Calculated properties

[r2SCAN] tin(II) phosphate (Sn3(PO4)2) (C2/c): per-atom electron population of the occupied Sn(5s) states = 1.7, Sn 5s-band center vs. VBM (occupied states) = -3.65 eV, per-atom electron population of the occupied Sn(5p) states = 1.0, Sn 5p-band center vs. VBM (occupied states) = -3.77 eV, per-atom electron population of the occupied P(3p) states = 1.1, P 3p-band center vs. VBM (occupied states) = -6.20 eV
[r²SCAN+rVV10] C6H20FeN14O8 (P-1): average partial charge on iron by Bader partitioning = 1.56 e, average partial charge on carbon by Bader partitioning = 1.22 e, average partial charge on oxygen by Bader partitioning = -1.28 e, average partial charge on nitrogen by Bader partitioning = -0.69 e, average partial charge on hydrogen by Bader partitioning = 0.55 e
[r2SCAN] Cr2CoNi6 (Fmmm): NN Ni–Ni separation = 2.46 Å, NN Cr–Cr separation = 2.48 Å, distance between the nearest cobalt and nickel atoms = 2.49 Å
[r2SCAN] AgPd2F6 (C2/m): ratio of bulk modulus to shear modulus = 1.70, speed of sound (longitudinal) = 2.48 km/s, transverse wave speed cT = 1.43 km/s, average sound velocity = 1.59 km/s, Debye temperature θD = 184 K, amorphous limit of the lattice thermal conductivity = 0.45 W/m-K